Computed values

[PET-OMat-S (machine-learned potential)] CoIrNi₂Cu₄ (Pm), m/n superlattice, m = 1, n = 1: atomic volume = 12 Å3/atom
[RPBE] ZrNbHfCN₂ (P4/mmm), m/n superlattice, m = 1, n = 1: calculated band gap Eg = 0.0 eV
[PBE] Cu₂InGaO₄ (P6̄m2), m/n superlattice, m = 2, n = 2: atomic volume = 13 Å3/atom
[PBE] HfSi2C3 (P63mc): directionally averaged hole effective mass (harmonic mean) = 0.520 m₀